DFT results

CInSc2 (space group P6_3/mmc, no. 194) by DFT-r2SCAN → shortest Sc–C distance 2.29 angstrom, shortest Sc–In distance 3.24 angstrom